ordered Si0.5Sn0.5 (#186) was studied in revPBE, where its formation enthalpy equals 0.17 eV/atom.